Within r2SCAN with HSE06 band edges, zirconia with a W3Ca overlayer (remark: a learned potential made the glass; doubtful) is found to have a ΦBp of 4.36 eV.
Hf0.8Ho0.2O1.9 on gallium nitride was studied in r2SCAN with hybrid band edges (remark: a learned potential made the glass; 4f levels left out), where its hole barrier height equals 1.08 eV.
Within r2SCAN with HSE06 band edges, alumina with a LaPt overlayer (remark: a learned potential made the glass; doubtful) is found to have a ΦBp of 4.94 eV.
zirconia with a palladium overlayer was studied in r2SCAN with HSE06 band edges (remark: a learned potential made the glass; doubtful), where its ΦBp equals 2.94 eV.
Mo3V on amorphous ZrO2 was studied in r2SCAN with HSE06 band edges (remark: a learned potential made the glass; doubtful), where its ΦBp equals 3.96 eV.
Ta3Lu on amorphous SiO2 was studied in r2SCAN with HSE06 band edges (remark: a learned potential made the glass; doubtful), where its ΦBp equals 5.78 eV.
Within r2SCAN with HSE06 band edges, zirconia with a ScY overlayer (remark: a learned potential made the glass; doubtful) is found to have a ΦBp of 4.25 eV.
Ca3Hf on amorphous Al2O3 was studied in r2SCAN with HSE06 band edges (remark: a learned potential made the glass; doubtful), where its ΦBp equals 5.09 eV.
Within r2SCAN with HSE06 band edges, hafnium oxide with a CoIr overlayer (remark: a learned potential made the glass; doubtful) is found to have a ΦBp of 3.27 eV.
Within r2SCAN with hybrid band edges, Nb0.7Si0.3O2.35 on 4H-SiC (remark: a learned potential made the glass) is found to have a hole barrier height of 2.58 eV.
Within r2SCAN with HSE06 band edges, zirconia with a Sn3Tc overlayer (remark: a learned potential made the glass; doubtful) is found to have a ΦBp of 3.64 eV.
Ho0.6Al0.4O1.5 on gallium nitride was studied in r2SCAN with hybrid band edges (remark: a learned potential made the glass; 4f levels left out), where its hole barrier height equals 1.17 eV.